Calculated properties

With r2SCAN meta-GGA, we obtain for interstitial Mo in ZrSiO4 in I41/amd a Bader charge of the Mo atom (defect charge +6) of 2.80 e, a Bader charge of the Mo atom (defect charge +5) of 2.51 e, a Bader charge of the Mo atom (defect charge +3) of 1.85 e, a Bader charge of the Mo atom (defect charge +2) of 1.51 e, a Bader charge of the Mo atom (defect charge +1) of 1.15 e and a Bader charge of the Mo atom (defect charge 0) of 0.75 e.